formula & case & method & remark & initial-state Ge 2p core-level shift ΔE$_{B}$ with respect to the perfect crystal for the atom at 3.9 Å from the defect centre [eV] & initial-state Ge 2p core-level shift (CLS) in binding energy vs. pristine bulk, mean over 3 atoms 4.0 Å from the defect centre [eV] & initial-state Ge 2p core-level shift (CLS) in binding energy vs. pristine bulk, mean over 2 atoms 4.2 Å from the defect centre [eV] & initial-state Ge 2p core-level shift ΔE$_{B}$ with respect to the perfect crystal for the atom at 4.4 Å from the defect centre [eV] & initial-state Ge 2p core-level shift (CLS) in binding energy vs. pristine bulk, mean over 2 atoms 4.5 Å from the defect centre [eV] \\
\hline
alpha-germanium & monovacancy neighboring F at an interstitial site ($\mathrm{V_{Ge}}$–$\mathrm{F_{i}}$), expt. lattice, Q = -3 & r²SCAN & such values missed their lab check; one k-point can split like atoms by about 0.3 eV & -0.71 & -0.72 & -0.44 & -0.84 & -0.80 \\